Simulation summary

## the first transition state in the aqueous cleavage of the Si-O bond of Si(OSiH3)F2-OSiH3 (a cluster model of SiO2) by NH2O⁻, 3 further explicit waters, etchant at 1 mol/L, associative path; at this point: Si-O forms and H transfer
ωB97M-V/SMD//B3LYP-D4 results
Si-O Wiberg bond order (bond to the leaving group): 0.75
intrinsic atomic orbital charge on the central Si: 2.02 e
intrinsic atomic orbital charge on the leaving O: -1.02 e
Si-O Wiberg bond order (forming bond): 0.20

## F substituting for O in a TiN(001)/monoclinic HfO2(010)/TiN(001) stack carrying 7.5 extra O atoms per nm², 1.6 Å from the electrode's outer plane at interface 1, at a site bonded to 1 Hf + 1 Ti, 9.4×10¹³ per cm²
GGA-PBEsol results
remark: one site in one model; not checked against measurements
formation energy at the electrode's Fermi level (against F2 molecules and O2 molecules): -1.12 eV

## low-density amorphous structure of InGaZnO4 at 5.53 grams per cubic centimetre, O atom (bonded to 1 In, 1 Ga and 1 Zn; 2.44 Å from the defect) at interstitial H (charge -1; as a hydroxyl; nearest metals In at 2.5 Å, In at 2.7 Å, Zn at 2.7 Å, In at 2.7 Å and In at 2.9 Å)
r2SCAN meta-GGA results
remark: such values missed their lab check; a learned potential made the glass; metals trap two of the electrons, and in HSE06 such forms are almost never as stable as charge +1; includes a lasting rearrangement of the glass
quadrupole coupling C_Q of ¹⁷O: -5.22 MHz
field-gradient asymmetry η: 0.71

## unsupported 6-cation-layer (001) slab cleaved from ferroelectric o-ZrO2 (Pca21), polar axis c, with 2 × (O added as a peroxide) on each face per 27 Å² cell, faces named by its polarization as cut
r²SCAN+rVV10 results
remark: not checked against measurements; the film left that phase as it relaxed, and what it became depends on the search
spacing between cation layers 1 and 2 (counted from the polarization's positive face): 2.644 Å
spacing between cation layers 2 and 3 (counted from the polarization's positive face): 2.653 Å
spacing between cation layers 3 and 4 (counted from the polarization's positive face): 2.650 Å
spacing between cation layers 4 and 5 (counted from the polarization's positive face): 2.653 Å
spacing between cation layers 5 and 6 (counted from the polarization's positive face): 2.644 Å

## reaction Rh(cod)(Cp)* + O* → Rh(cyclo[CH2CH2CHCHCH2CHCHCH])(Cp)* + OH* on Rh(111) precovered with 5.1 O per nm², 1.57 nm² cell, cod: 1,5-cyclooctadiene
r²SCAN+rVV10//rev-vdW-DF2 results
remark: the same calculation in rev-vdW-DF2 missed its lab check on clean surfaces' barriers; the slab's lower magnetic state isn't used; the clean surface's cell may differ in width; it binds differently on the clean surface
energy of the transition state less that on the clean surface, both relative to the gas: 0.72 eV

## aluminum oxide (#167), corundum-type structure, in compression along [10-10], other stresses relaxed
r2SCAN meta-GGA results
remark: not checked against measurements; in r2SCAN an instability sets in before the peak; the crystal gives way abruptly
ideal compressive strength (first peak of the true stress): 198.9 GPa
engineering compressive strain at the peak stress: 25.5 %

## polar orthorhombic (Pca21) Hf0.5Zr0.5O2 with Ce on 6.25% of the cation sites, (001) film at +1% biaxial strain, one quasi-random Hf15Zr15Ce2O64 cell, uniform polarization reversal with oxygen crossing the cation planes, through Pbcm
r²SCAN+rVV10 results
remark: this method missed its lab check; real films switch at far lower fields
intrinsic coercive field from the path's steepest slope (forward): 14.9 MV/cm
intrinsic coercive field from the path's steepest slope (backward): 14.8 MV/cm

## tetragonal (P42/nmc) HfO2 with Si on 6.25% of the cation sites, clamped to the polar phase's (001) plane at -2% biaxial strain, in its own lowest orientation, one quasi-random Hf30Si2O64 cell
r²SCAN+rVV10 results
remark: not checked against measurements; the tetragonal cell is distorted, and is tetragonal only on average
shortest edge of the pseudocubic cell: 4.888 Å
middle edge of the pseudocubic cell: 5.165 Å
longest edge of the pseudocubic cell: 5.232 Å